First-principles data

a free-standing (100) film of 6 cation layers cut from polar orthorhombic (Pca21) ZrO2, polar axis c, 1×2 cell, bare, doped with 1 Al for Zr and 1 F for O per 51 Å² cell, dopants in the middle layers by one-shot HSE06 on r²SCAN+rVV10 orbitals and geometries (remark: not checked against measurements; the doped film is only metastable) => E_sol(Al) per Al, corundum and HF absorbed, monoclinic ZrO2 and H2O expelled -0.018 eV per Al